{"compound": "α-RhBi2", "method": "DFT (PBE)", "formation energy from the elements [eV atom⁻¹]": -0.2}